{"compound": "tetragonal Pt3BaSi", "space_group": "P4/nmm", "method": "LDA", "density of states within about 0.2 eV of the Fermi level [states/eV per atom]": 0.246}
{"compound": "rhombohedral In4Ni2Pt", "space_group": "R-3m", "system": "[0001] axis strained uniaxially by +1.5%", "method": "MACE-MPA-0 (machine-learned potential)", "energy relative to the unstrained cell [meV/atom]": 0.695, "uniaxial stress, positive in tension [GPa]": 0.746}
{"compound": "tetragonal Pt2CaAs", "space_group": "I-42d", "method": "r²SCAN", "density of states within about 0.2 eV of the Fermi level [states/eV per atom]": 0.361}
{"compound": "Fe2Pt4SeS3", "space_group": "Cm", "method": "PET-OMat-S (machine-learned potential)", "volume [Å³ per atom]": 15.3}
{"compound": "Ti8Ru3Cu5", "space_group": "P4mm", "method": "OFR2", "computed band gap [eV]": 0.00}
{"compound": "cubic InPt7", "space_group": "Fm-3m", "method": "BLYP", "remark": "doubtful", "density of states within about 0.2 eV of the Fermi level [states/eV per atom]": 1.276}
{"compound": "hexagonal PtZr3Hf3Sb2", "space_group": "P-62m", "system": "biaxially strained by +2% in the (0001) plane", "method": "GGA-PBEsol", "computed band gap [eV]": 0.00}
{"compound": "orthorhombic OsSbP", "space_group": "Pmn2_1", "method": "r²SCAN", "electron effective mass [electron masses]": 0.63}
{"compound": "W3CAs", "space_group": "Cmcm", "method": "GGA-PBEsol", "volume [Å³ per atom]": 13.5}
{"compound": "B2 AlRh", "space_group": "Pm-3m", "method": "r²SCAN", "density of states within about 0.2 eV of the Fermi level [states/eV per atom]": 0.261, "mean Fermi velocity [10⁵ m/s]": 5.879}
{"compound": "tetragonal CuPdPtFe", "space_group": "I-4m2", "method": "MS2", "volume [Å³ per atom]": 13.4}
{"compound": "Cd3Hg2ZnTe6", "space_group": "Cm", "system": "-3% biaxial strain in the (001) plane", "method": "PET-MAD-S 1.6 (machine-learned potential)", "volume [Å³ per atom]": 32.9}
{"compound": "TaCo2Ga", "space_group": "P4/mmm", "method": "WC", "formation energy [eV per atom]": -0.24}
{"compound": "NiAuCu3In", "space_group": "P-6m2", "method": "WC", "remark": "doubtful: it includes the strain energy of another functional's geometry", "formation energy [eV per atom]": 0.05}
{"compound": "orthorhombic PtRu2W", "space_group": "Amm2", "method": "r²SCAN", "density of states within about 0.2 eV of the Fermi level [states/eV per atom]": 0.707}
{"compound": "tetragonal AlAuF5", "space_group": "P4/n", "method": "r2SCAN-L", "remark": "doubtful: differences from other cells or methods may come from unequal k-meshes, smearings or other settings", "density of states within about 0.4 eV of the Fermi level [states/eV per atom]": 0.180}
{"compound": "monoclinic C10H10Br6IN2P", "space_group": "C2/m", "system": "P = 1 GPa", "method": "rVV10", "remark": "doubtful: the gap is so narrow that the bands may be crossed or inverted", "computed band gap [eV]": 0.05}
{"compound": "orthorhombic ScTlO2", "space_group": "Ima2", "method": "r²SCAN", "volume [Å³ per atom]": 18.1}
{"compound": "monoclinic InOsO4", "space_group": "P2_1/c", "method": "vdW-DF-cx", "remark": "doubtful: it includes the strain energy of another functional's geometry", "formation energy [eV per atom]": -1.42}
{"compound": "monoclinic CuSb", "space_group": "P2_1/m", "system": "P = 2 GPa", "method": "r²SCAN", "density of states within about 0.2 eV of the Fermi level [states/eV per atom]": 0.387, "mean Fermi velocity [10⁵ m/s]": 10.04}
{"compound": "Hf2NbIn", "space_group": "Cmcm", "method": "optPBE-vdW", "density of states within about 0.2 eV of the Fermi level [states/eV per atom]": 0.921}
{"compound": "monoclinic HfGeSi2O8", "space_group": "Pm", "method": "MACE-MPA-0 (machine-learned potential)", "lowest optical phonon at the zone centre (negative if imaginary) [cm⁻¹]": 131.1}
{"compound": "YSc3In2N6", "space_group": "Amm2", "method": "HSE06", "computed band gap [eV]": 1.83}
{"compound": "monoclinic RhSb2", "space_group": "P2_1/c", "system": "[100] axis strained uniaxially by +2.4%", "method": "PET-MAD-S 1.6 (machine-learned potential)", "energy relative to the unstrained cell [meV/atom]": 5.874, "uniaxial stress, positive in tension [GPa]": 3.529}